## clean α-Al2O3(0001), C atom (in C5H7O2; bonded to H and 2 C) of reacted acetylacetone (enol) (split into C5H7O2 (on Al) and H (on O)), surface coverage 0.73 nm⁻²
r2SCAN+rVV10 results
remark: other products may be lower
d(C–H): 1.08 angstrom
smallest bonded C–C distance: 1.40 angstrom
upper end of the C–C bond-length range: 1.41 angstrom
height above the topmost non-hydrogen atom of the adsorbate-free surface: 3.1 angstrom